[Ru(C3H4N2)(H2O)5]2+ = [Ru(C3H4N2)(OH)(H2O)4]+ + H+ (aqueous), ligand, in any protonation state: imidazole by r²SCAN-D4/SMD//B3LYP-D4 with 12 explicit outer waters (remark: the same calculation in ωB97M-V/SMD missed its lab check; the method's mean absolute error on like measurements is 2.6 log units) -> pKa (25 °C) 3.9
AlCpI2 adsorbed on Al/Ir-terminated IrAl(110) by rev-vdW-DF2 (remark: this method missed its lab check; some starts fell apart, so it may be short-lived) -> adsorption energy ΔE_ads (exothermic negative) -3.65 eV, reaction energy to form it from solid aluminum and gaseous CH4, HI and H2 0.23 eV